Task: estimate the DFT-r2SCAN result for intermetallic V3WIr4 in Cmmm, no. 65.
Answer: avg. Bader charge (V) 1.22 e, avg. Bader charge (W) 0.75 e and avg. Bader charge (Ir) -1.10 e

Task: estimate the DFT-r2SCAN result for La2RuPt3As4 (lanthanum ruthenium platinum arsenide) in P-4m2, no. 115.
Answer: electronic DOS at the Fermi energy 0.27 per eV per atom

Q: What does DFT-r2SCAN give for CsRbGeO3 in C2/m, no. 12?
A: The ΔE_hull is 2 meV atom⁻¹, the atomization energy per atom is 4.20 eV per atom and the density is 4.54 g/cm³.

Q: What does DFT-r2SCAN give for RbTa(PO4)2 in C2/m, no. 12?
A: The hole effective mass at 15° from [10−1] is 3.0 m0, the effective mass of holes in the b direction is 3.1 m0 and the hole effective mass at 13° from [101] is 26 m0.

Q: What does DFT-r2SCAN give for CaRu2GaC (calcium ruthenium gallium carbide) in Cmcm, no. 63?
A: The unscreened Drude plasma energy is 3.23 eV, the smallest principal Drude plasma energy ħω_p is 2.14 eV, the lowest plasmon energy is 13.21 eV, the negative of the ratio of the real to the imaginary part of the permittivity at 633 nm is 0.22, the solar absorptivity of the opaque material is 41 % and the light transmittance τv of a 10 nm layer is 29 %.

Task: estimate the DFT-r2SCAN result for TmAuIn in P-62m.
Answer: hyperbolic window width 0.31 eV and ⟨ε2^inter⟩ (800–2500 nm) 26

Task: estimate the DFT-r2SCAN result for Hf2RhZn in P4/mmm.
Answer: imaginary part of the interband dielectric function at 0.5 eV 59, imaginary part of the interband dielectric function at 0.75 eV 39, imaginary part of the interband dielectric function at 1 eV 25, imaginary part of the interband dielectric function at 1.25 eV 25, imaginary part of the interband dielectric function at 1.5 eV 25 and imaginary part of the interband dielectric function at 2 eV 21

Q: What does DFT-r2SCAN give for intermetallic Li2Sn in Cmcm, no. 63?
A: The ħω_p is 3.93 eV, the r.m.s. Fermi speed is 8.84 ×10⁵ m/s, the resistivity–mean free path product (ρλ) is 30.8 ×10⁻¹⁶ Ω m², the ħω_p,min is 0.96 eV, the ωp,max is 5.78 eV and the ρλ product along the best axis is 15.7 ×10⁻¹⁶ Ω m².

Task: estimate the r²SCAN+rVV10 shifted to the HSE06 gap result for C7H2BrF4NO in P-1, no. 2.
Answer: refractive index extrapolated to infinite wavelength 1.85, clamped-ion dielectric permittivity ε(∞) 3.43, refractive index at 589 nm 1.94, long-wavelength birefringence 0.719, Δn at 589 nm 0.876 and direct optical absorption onset E_onset at 1 μm⁻¹ 3.81 eV

Q: What does DFT-r2SCAN give for Sr2Rh5Ga4 in Fmmm?
A: The shear modulus is 44.2 GPa, the Young's modulus E is 116 GPa, the Poisson ratio is 0.32, the density is 7.71 g/cm³, the K is 103 GPa and the universal anisotropy index A^U is 0.39.

Task: estimate the DFT-r2SCAN result for Ca3Ag3Sb2As in P-62m, no. 189.
Answer: main component Vzz of the EFG tensor at Sb -17.4 ×10²¹ V/m², asymmetry parameter of the electric field gradient at Sb 0.00, absolute value of the nuclear quadrupole coupling constant of antimony 229 MHz, highest ν_NQR(Sb) 68.6 MHz, main component Vzz of the EFG tensor at As 14.6 ×10²¹ V/m² and asymmetry parameter of the electric field gradient at As 0.00

Task: estimate the DFT-HSE06 result for CaInVCl6 (calcium indium vanadium chloride) in P312, no. 149.
Answer: computed minimum vertical gap between the valence and conduction bands 1.80 eV

Task: estimate the r²SCAN+rVV10 shifted to the HSE06 gap result for ZrGeTe4 in Cmc21, no. 36.
Answer: computed optical absorption onset relative to Eg 0.36 eV, direct optical absorption onset E_onset at 10 μm⁻¹ 1.55 eV, coefficient of direct absorption for 589 nm light 20 per μm and η_max of an ideal 0.5 μm thick solar cell (direct transitions only) 19.5 %

Q: What does DFT-r2SCAN give for SrS3O10 in P21/c?
A: The elastic constant C46 is 1.7 GPa.

Q: What does r²SCAN+rVV10 give for HfSbTe in Immm, no. 71?
A: The number of electrons in occupied 5s states per Te atom is 1.7, the centre of gravity of the occupied Te 5s states with respect to the Fermi energy is -11.50 eV, the number of electrons in occupied 5p states per Te atom is 4.3 and the centre of gravity of the occupied Te 5p states with respect to the Fermi energy is -3.13 eV.

Q: What does DFT-r2SCAN give for Nd4GeO8 in Pnma, no. 62 (remark: 4f levels left out)?
A: The computed minimum vertical gap between the valence and conduction bands is 4.21 eV.

Q: What does DFT-r2SCAN give for Ba2MnS3F2 in Pnma, no. 62?
A: The elastic constant C44 is 9.1 GPa, the elastic constant C55 is 20.1 GPa and the elastic constant C66 is 3.6 GPa.

Q: What does DFT-r2SCAN give for CoIrPt2 in R3m?
A: The ħω_p is 6.16 eV, the r.m.s. Fermi speed is 4.05 ×10⁵ m/s, the resistivity–mean free path product (ρλ) is 6.34 ×10⁻¹⁶ Ω m², the ħω_p,min is 2.80 eV, the ωp,max is 7.28 eV and the ρλ product along the best axis is 4.65 ×10⁻¹⁶ Ω m².

Q: What does r²SCAN+rVV10 give for Cs2Sr2BiSb (cesium strontium bismuth antimonide) in P4mm, no. 99?
A: The ΔE_hull is 0.0 meV atom⁻¹, the atomization energy per atom is 2.75 eV per atom, the density is 4.44 g/cm³ and the spin-orbit-corrected formation energy per atom is -0.948 eV per atom.

Task: estimate the DFT-r2SCAN result for CrB-type LaGa.
Answer: electronic DOS at the Fermi energy 0.65 per eV per atom

Q: What does DFT-r2SCAN give for columbite CaNb2O6?
A: The incompressibility is 108 GPa.

Task: estimate the r²SCAN+rVV10 result for C22H22CoN4O6 in P-1, no. 2.
Answer: electron effective mass m* 7.90 m0

Q: What does DFT-r2SCAN give for Ag2BiGaS4 in Pmn21?
A: The shear modulus is 13.1 GPa, the Young's modulus E is 35.8 GPa, the Poisson ratio is 0.37, the density is 5.38 g/cm³, the K is 40.7 GPa and the universal anisotropy index A^U is 1.4.

Task: estimate the DFT-r2SCAN result for intermetallic Ru4Ir5 in I4/mmm, no. 139.
Answer: reflectivity at 450 nm 76 %, reflectivity at 550 nm 75 %, reflectivity at 633 nm 75 % and reflectivity at 650 nm 76 %